Calculations on Li$_{\mathrm{Cu}}$ in Ti$_{2}$TaCu$_{6}$ intermetallic (No. 191) (with 8.33% lithium) with DFT-r2SCAN yield an electronic DOS in a window of about ±0.4 eV centered on the Fermi energy of 0.533 states/eV per atom.
Calculations on CrPd$_{3}$ intermetallic (No. 221) with DFT-PBEsol yield an electronic DOS in a window of about ±0.4 eV centered on the Fermi energy of 1.249 states/eV per atom, a spin polarization near the Fermi level of 52.43 %, a largest on-site spin moment of 2.708 Bohr magnetons, an E$_{MAE}$ (easy axis > 0) of 0.000 meV per atom, a magnetocrystalline anisotropy energy density (positive for an easy axis) of 0.000 MJ/m³ and a μ$_{orb}$ of the most magnetic element of 0.023 Bohr magnetons.
With DFT-r2SCAN, we obtain for Fe substituting for V (5-fold site) in V4N3 (I4/mmm) (1 in 20) (remark: doubtful) an electronic DOS in a window of about ±0.4 eV centered on the Fermi energy of 0.562 states/eV per atom, a spin polarization near the Fermi level of 4.68 %, a net μ$_{spin}$ per cell of 6.276 Bohr magnetons and a largest on-site spin moment of 3.114 Bohr magnetons.
With TASK, we obtain for Se$_{\mathrm{Te}}$ (site 1 of 4) in zirconium tantalum niobium telluride (Zr$_{2}$TaNbTe$_{8}$) (No. 164) (1 in every 24 substituted) an electronic DOS in a window of about ±0.4 eV centered on the Fermi energy of 0.412 states/eV per atom.
Calculations on tantalum tungsten molybdenum phosphide (TaWMoP$_{3}$) (No. 187) with SCAN+rVV10 yield an electronic DOS in a window of about ±0.4 eV centered on the Fermi energy of 0.408 states/eV per atom.
Calculations on Pt2Cu (P3m1) with r2SCAN+D3(BJ)-ATM yield an electronic DOS in a window of about ±0.4 eV centered on the Fermi energy of 0.762 states/eV per atom.
Calculations on Ag$_{3}$AuIn$_{8}$ intermetallic (No. 89) with SG4 (remark: doubtful) yield an electronic DOS in a window of about ±0.4 eV centered on the Fermi energy of 0.350 states/eV per atom.
Calculations on N$_{\mathrm{O}}$ (site 1 of 4) in CoP$_{2}$O$_{7}$ (No. 5) (1 in every 21 substituted) with DFT-PBEsol yield an electronic DOS in a window of about ±0.4 eV centered on the Fermi energy of 0.415 states/eV per atom, a spin polarization near the Fermi level of -52.74 %, a net μ$_{spin}$ per cell of 3.98 Bohr magnetons and a largest on-site spin moment of 0.674 Bohr magnetons.